Calculated properties

[HSE06-D3(BJ)//r2SCAN+rVV10] Cl-terminated Si(100)-(2×1), one Cl per dimer atom, etch step (*Ge)2(*GeCl)SiCl → the surface without it + SiCl2(g) (SiCl2 leaving, with its neighbour's Cl; Ge in place of three of the site's Si neighbours), surface unit cell of 1.18 nm² (remark: r2SCAN+rVV10 missed its lab check on barriers; for the first to leave a perfect terrace): E_act = 3.86 eV, reverse activation energy from the adsorbed products = 0.11 eV, overall activation energy with desorption included, taken as the largest climb from any state to a later one = 4.53 eV
[r2SCAN+rVV10] a-SiO2 (4.1 F/nm²), B atom (in BCl2; bonded to 2 Cl, and to O of the surface) of reacted BCl3 (split into BCl2 (on O) and Cl (on Si)), adsorbed at a surface density of 0.69 × 10¹⁴ per cm² (remark: one small patch, and a learned potential made the glass; the surface is metastable, as it has a lower form; other products may be lower): minimum B–Cl bond length = 1.74 Å, longest B-Cl bond distance = 1.77 Å, length of the B-O bond to the substrate = 1.34 Å, height above the topmost non-hydrogen atom of the adsorbate-free surface = 0.3 Å
[RPBE + Boltzmann transport] ε-Cu3Sn (Pmmn), in the setting with a < b (remark: the same calculation in r2SCAN missed its lab check): ρph along the a axis at 295 K = 6.54 μΩ cm, ρph along the b axis at 295 K = 7.55 μΩ cm, ρc(295 K), phonon-limited = 8.15 μΩ cm, ρph,avg at 295 K (average over directions) = 7.35 μΩ cm
[B2GP-PLYP-D3(BJ)//ωB97X-D3(BJ)] gaseous BHBr2, name: dibromoborane: vertical ionization energy = 10.84 eV, adiabatic ionisation potential (AIP) = 10.48 eV
[r2SCAN-D4//ωB97X-D3(BJ)] gas-phase dissociative electron attachment e⁻ + SiCl(NMe2)3 → SiCl(NMe2)2⁻ + NMe2 (remark: not checked against measurements): Eth (thermochemical, 0 K) = 2.36 eV
[DD-PBE0] oxygen vacancy in amorphous In–Ga–O (In:Ga = 1:1) (remark: a learned potential made the glass; not checked against measurements): spread (σ) between samples of the long-range migration energy barrier from the most stable site, charge +2 = 0.30 eV
[r²SCAN] amorphous InGaZnO4, O atom (bonded to 1 In and 3 Zn; to 2 In and 1 Zn without the defect; 3.42 Å from the defect) at interstitial H (charge -1; as a hydroxyl; nearest metals Ga at 2.5 Å, Zn at 2.7 Å, In at 3.0 Å, In at 3.2 Å and Zn at 3.6 Å) (remark: not checked against measurements; a learned potential made the glass; metals trap two of the electrons, and in HSE06 such forms are almost never as stable as charge +1; includes a lasting rearrangement of the glass; without the cell's charged background, about 0.2 eV higher per unit of positive charge; with the core hole its sign may differ): O 1s BE shift (initial state only) vs. mean O BE of the defect-free film = -0.28 eV, ΔEB(O 1s, initial state) with respect to the same site in the defect-free cell = -0.04 eV
[RPBE] interstitial H atom at the Σ5 (310)[001] symmetric tilt boundary of L1₂ Al3Sc, solute concentration at the boundary of 1 atom/1.06 nm² (remark: not checked against measurements): interstitial segregation energy from bulk Al3Sc at the lowest-energy segregation site (negative if exothermic) = -0.67 eV
[r2SCAN on PBEsol geometries] Ta2N (P-3m1), randomly placed C atoms on N sites, 12.1 per 100 lattice sites, or 36% of the N sites: approximate percentage of the projected density of states at EF on Ta atoms = 96 %, approximate percentage of the projected density of states at EF on N atoms = 3 %, approximate percentage of the projected density of states at EF on C atoms = 1 %
[r2SCAN ΔSCF on r2SCAN+rVV10 geometries] pristine Mo(110), Mo atom (in MoO2; bonded to 2 O, and to 4 Mo of the surface) of the adsorbed product of the step MoO2Cl* → MoO2* + Cl* (earlier: MoO2Cl2 dissociates at its bond to Cl), adsorbed at a surface density of 0.89 × 10¹⁴ per cm² (remark: its lab check passed, but had no case like this; the product may have lower forms; less sure for a transition metal in a compound): molybdenum 3d5/2 electron binding energy below the Fermi level after calibration against a single experimental peak = 227.95 eV, Mo 3d5/2 core-level shift with respect to the substrate line = 0.05 eV, initial-state contribution to the Mo 3d5/2 core-level shift relative to the substrate peak = 0.29 eV, final-state contribution to the Mo 3d5/2 core-level shift relative to the substrate peak = -0.24 eV
[r2SCAN on HSE06 geometries] monoclinic HfO4Zr (Pc), lanthanum on the hafnium site, polar orthorhombic phase, Hf and Zr in alternate (001) planes, charge +1, spin 1, about C1 symmetry, nucleus: Zr with 7 O at 2.03 to 2.28 Å, 7.62 Å from the atom with the most spin (remark: a lower, rearranged state exists; the defect's images may have set the spin's place; the isotropic part lacks core polarization; in a test radical the isotropic part was over 25% off the all-electron value): ⁹¹Zr anisotropic hyperfine coupling constant b (A∥ = a + 2b) = -2.89 MHz
[r2SCAN with a full core hole] amorphous indium gallium zinc oxide with an atomic ratio of In:Ga:Zn = 5:1:6, O atom (neighbours Zn at 1.90 Å (which has 4 O), In at 2.10 Å (6 O), In at 2.16 Å (6 O)), sample 2, generated by quenching, no defect introduced, smeared by 1 eV, energy axis anchored to the peak position measured for ZnO (remark: such values missed their lab check; a learned potential made the glass): O K-edge absorption onset at a cross section of 0.25 Mb = 531.37 eV, spectral centroid Ec of the oxygen K-edge absorption in the range 528 to 548 eV = 538.23 eV, 1st peak energy in O K-XANES (of 2 peaks) = 533.6 eV, O K-edge XAS peak position (peak 2 of 2) = 538.2 eV
[optB88-vdW//rev-vdW-DF2] surface reaction RhCl3(ads) + AlH2(ads) → AlH2Cl(ads) + RhCl2(ads) on Al/Rh-terminated RhAl(110) (remark: this method puts whole depositions too far uphill): reaction energy at infinite separation of the adsorbed species = -1.45 eV
[LAK with a full core hole on r2SCAN geometries] amorphous Ga2O3, O atom (neighbours Ga at 1.84 Å (which has 4 O), Ga at 1.90 Å (5 O), Ga at 1.91 Å (5 O)), defect-free, quenched sample 1, 1 eV broadening, energy scale calibrated to ZnO's measured peak (remark: not checked against measurements; a learned potential made the glass): O K-edge σ_abs at peak 1 of 4 = 1.15 Mb, maximum cross-section σ_max of O K-edge absorption peak 2 of 4 = 1.08 Mb, O K-edge XANES peak cross-section (peak 3 of 4) = 0.64 Mb, O K-edge absorption cross section at the 4th of 4 peaks = 0.37 Mb
[r²SCAN] monoclinic Au2Ni4Si7 (C2/m), r2SCAN-relaxed structure, b < c < a: resistivity scaling figure of merit ρλ (constant-λ approximation, from orientation-averaged σ) = 24.7 ×10⁻¹⁶ Ω m²
[LAK on r2SCAN geometries] F-43m phase of InAs with Ge-for-In substitution at 6.25% of the In positions (doping level 1.1×10²¹ cm⁻³), ordered neutral dopants, r2SCAN+rVV10 lattice parameters of the pristine host, spin-orbit coupling neglected (remark: not checked against measurements): number of conduction-band electrons per donor = 1
[r2SCAN-D4//PBE0-D3(BJ)] gas-phase reaction Sn(NH2)3(NMe2) → Sn(NH2)3 + NMe2 (remark: not checked against measurements): bond dissociation enthalpy at 298 K = 205.9 kJ/mol
[r²SCAN] added Mo atom in a-HfAl2O5, total cell charge +3, mean over cells of the lowest-energy site (remark: a learned potential made the glass): net Bader charge of Mo = 1.88 e, net spin moment = 3 Bohr magnetons
[LAK] a W vacancy in a stack of monoclinic HfO2(010) between W(110) electrodes with 5.6 more O per nm², in the electrode's outer plane at interface 1, at a site bonded to 1 O + 10 W, 9.4×10¹³ per cm² (remark: one site in one model; not checked against measurements): formation energy at the electrode's Fermi level (against bcc W) = 1.01 eV
[transition-state theory on optB88-vdW//r2SCAN+rVV10] bare W(110), reaction HfCp(NMe2)3 → C11H22HfN3* + H* (by C-H scission; HfCp(NMe2)3 = (cyclopentadienyl)tris(dimethylamido)hafnium) at a full inhibitor layer of CF3COOH (bound by CF3COOH → C2OF3* + O* + ½ H2; 3.4 per nm²), less one molecule per cell,, 1.48 nm² cell, gas at 10 Pa (remark: not checked against measurements; a product has no bond to the surface, and might desorb; assumes that the H is carried off; with estimated vibrations): base-10 logarithm of the per-site net rate in s⁻¹ at 150 °C, assuming no competing reactions = 4.1, base-10 logarithm of the per-site net rate in s⁻¹ at 250 °C, assuming no competing reactions = 4.1, base-10 logarithm of the per-site net rate in s⁻¹ at 350 °C, assuming no competing reactions = 4.0
[ωB97M-V/C-PCM//B3LYP-D4 with no outer waters] ligand substitution [In(CH3N5)(OH)(H2O)4]²⁺ + CH2N5⁻ ⇄ [In(CH2N5)(CH3N5)(OH)(H2O)3]⁺ + H2O in aqueous medium, ligand, in any protonation state: 5-aminotetrazolate (remark: the same calculation in ωB97M-V/SMD missed its lab check): log stability constant (log₁₀ K) at 25 °C = 10.8
[r²SCAN] added Ru atom in a-Hf2Si2O5N2, total cell charge 0, mean over cells of the lowest-energy site (remark: a learned potential made the glass): net Bader charge of Ru = 0.24 e, net spin moment = 0 Bohr magnetons
[rev-vdW-DF2] Cp adsorbed on Ru/Si-terminated CsCl-type RuSi(110): shortest C–Ru bond length between adsorbate and surface = 2.34 Å, shortest C–Si bond length between adsorbate and surface = 1.96 Å, longest C–C bond in the adsorbed species = 1.50 Å
[ωB97X-D3(BJ)] the transition state of the gas-phase oxidative addition Ir(Me-amd)(CO)2 + HCl → IrH(Me-amd)Cl(CO)2, singlet path; Me-amd: N,N'-dimethylacetamidinate: magnitude of the imaginary vibrational frequency = 575 cm^-1, Hirshfeld charge of the first reactant fragment = 0.28 e